compound	system	theory	remark	quadrupole coupling C_Q of ⁶⁷Zn [MHz]
amorphous InGaZnO₄ (a-InGaZnO₄)	Zn atom (bonded to 4 O at 1.89 to 2.07 Å), defect-free, quenched sample 4	HSE06 on r2SCAN geometries	such values missed their lab check; a learned potential made the glass	-20.1